tetragonal AgAlTe$_{2}$ [I-42d], point defect W$_\text{Ag}$, site fraction 1/8 by r2SCAN+D3(BJ) (remark: doubtful: a missing or small moment may come from starting with too little spin, or none) => substitution energy E$_{sub}$ 5.08 eV
ZrPt6Sn [P4/mmm], Si substituting for Sn, 1 in 4 by PET-OMat-S (machine-learned potential) => substitution energy E$_{sub}$ 0.42 eV
tetragonal GeO$_{6}$Ti$_{2}$ [P4$_{2}$/mnm], point defect Sb$_\text{Ti}$, site fraction 1/8 by r2SCAN+D3(BJ) (remark: doubtful: it includes the strain energy of another functional's geometry) => substitution energy E$_{sub}$ 5.77 eV
Hg2PoTe [P4/mmm], Sn substituting for Po, 1 in 8 by N12 (remark: doubtful: it includes the strain energy of another functional's geometry) => substitution energy E$_{sub}$ 0.10 eV